First-principles data

CdZn4S2Se3 (space group Imm2, orthorhombic); DFT (r2SCAN); hole effective mass mh* harmonically averaged over directions: 0.356 m0
Zn3CdAs4O14 (space group P1); DFT (r2SCAN); hole effective mass mh* harmonically averaged over directions: 1.598 m0
W2Mo3S9Se (space group Cm, monoclinic), freestanding sheet, 2 ML; DFT (LDA); hole effective mass mh* harmonically averaged over directions: 1.000 m0
CdHg2Zn3Te6 (space group P31m, trigonal); hybrid DFT (HSE06); hole effective mass mh* harmonically averaged over directions: 0.207 m0; ΔE_mix vs. P3m1 CdZnTe2 and P3m1 HgZnTe2: -0.522 meV atom⁻¹